DFT results

At the r2SCAN meta-GGA level, carbon at the oxygen position complexed with aluminum at the zirconium position in baddeleyite (zirconium dioxide) (defect charge +3, O site with CN = 3, C1 point symmetry) shows a mean separation of the defect's carbon atom from 2 neighbouring oxygen atoms of 1.288 Å, a mean separation of the defect's aluminum atom from 2 neighbouring oxygen atoms of 1.841 Å and a net spin magnetic moment of 0 μB.

According to r2SCAN meta-GGA, carbon at the oxygen position in monoclinic hafnia (space group P21/c) (defect charge +4, O site with CN = 3, C1 point symmetry) has a mean separation of the defect's carbon atom from 2 neighbouring oxygen atoms of 1.314 Å and a net spin magnetic moment of 0 μB.

According to PBEsol at r2SCAN's lattice, carbon at the oxygen position complexed with aluminum at the indium position in bixbyite indium(III) oxide (C1 geometry, q = +2) (remark: the structure may be metastable in r2SCAN) has a mean separation of the defect's carbon atom from 2 neighbouring oxygen atoms of 1.285 Å and a mean separation of the defect's aluminum atom from 3 neighbouring oxygen atoms of 1.783 Å.